First-principles data

amorphous In2O3, In atom (bonded to 6 O at 2.01 to 2.60 Å), defect-free, quenched sample 5; r2SCAN with semicore states (remark: such values missed their lab check, which had only other elements; a learned potential made the glass); quadrupole coupling C_Q of ¹¹⁵In: -402 MHz
ZrSSe on ZrS2 with the S plane at the interface (S-Zr-Se upward), AbC AbC stacking, stacking notation starts at the bottom, capitals mark anions, common in-plane lattice imposed on the layers; rev-vdW-DF2 with spin-orbit coupling (remark: not checked against measurements); valence band maximum relative to the vacuum above (at Γ): -5.834 eV; share of the valence band maximum on layer 1 from the bottom: 0.00 %; share of the valence band maximum on layer 2 from the bottom: 100 %; conduction band minimum relative to the vacuum above (at M): -5.492 eV; share of the conduction band minimum on layer 1 from the bottom: 77 %; share of the conduction band minimum on layer 2 from the bottom: 23 %